DFT results

At the rev-vdW-DF2 level, Ti(C10H19BN)Cl3 in the solid state (crystalline molecular solid, P21/c symmetry, primitive-cell Z = 4) shows an intermolecular d_min(H···H) of 2.25 angstrom.